Within rev-vdW-DF2, CH3C(C)CH* dissociation to CH3C(C)C* + H* at the (10-15) surface of ruthenium is found to have a C-H bond length in the transition state (breaking bond) of 1.67 Å, an imaginary frequency of the transition state (magnitude, rigid slab) of 828 cm-1, a net Bader charge on the adsorbate in the activated complex of -0.92 e and a zero-point energy correction to the forward activation energy of -0.16 eV.
Within CCSD(T)//ωB97X-D3(BJ), Cl-atom loss on electron ionization of gaseous MoCl3I (products: MoCl2I⁺ + Cl + 2 e⁻) (remark: not checked against measurements; some of this molecule's thresholds have a large triples correction) is found to have a 0 K thermochemical threshold energy of 12.04 eV.
A Ga atom (bonded to 4 O; 2.63 Å from the defect) at interstitial H (charge -1; as H on metal; nearest metals Zn at 1.7 Å, Zn at 1.7 Å, Zn at 2.6 Å, Ga at 2.6 Å and Zn at 3.4 Å) in amorphous Ga-Zn oxide (Ga:Zn = 1:2) was studied in r2SCAN meta-GGA (remark: not checked against measurements; a learned potential made the glass; usually not the lowest form at this charge; without the cell's charged background, about 0.2 eV higher per unit of positive charge; with the core hole its sign may differ), where its initial-state Ga 1s binding energy relative to the average for gallium in the defect-free film equals 0.07 eV and its initial-state Ga 1s core-level shift (CLS) from the same atom's binding energy in the pristine structure equals -0.02 eV.
Within r2SCAN meta-GGA, Sn on Ta's site in amorphous Ru50Ta50 (mean over sites) (remark: not checked against measurements; a learned potential made the glass; only 2 sites gave a value) is found to have a substitution energy relative to bulk Sn and bulk Ta of 0.47 eV.